Compound & Space group & Case & Theory & Remark & Result \\
\hline
(110)-oriented tetragonal GaAgSr2 surface & P4/mmm, No. 123 & 10.8 Å thick & DFT-PBEsol & - & surface energy γ 0.54 J m-2 \\
monoclinic Al5Sb3Te3 & Pm, No. 6 & Br(Te) (2-fold site), on 1 of 9 sublattice sites & DFT-PBEsol & doubtful & energy of substitution -0.20 eV \\
tetragonal AuSc5Mg4 & P4/mmm, No. 123 & Mn(Mg) (8-fold site), on 1 of 16 sublattice sites & DFT-PBEsol & - & density of electronic states g(E) within roughly 0.4 eV on either side of the Fermi level 0.990 states/eV per atom \\
MnCo2Ni4 & Cm & - & DFT (r2SCAN) & - & volume per atom 11.0 Å³/atom \\